Compound & Space group & System & Theory & Remark & Result \\
\hline
rhombohedral Cs$_{4}$HfTiCl$_{12}$ & #166 & - & PBEsol & doubtful & directionally averaged hole effective mass (harmonic mean) 2.010 m₀ \\
chalcopyrite-type LiPN$_{2}$ & - & biaxially strained by -1.5% in the (001) plane & r2SCAN & - & conduction-band effective mass 0.43 m₀ \\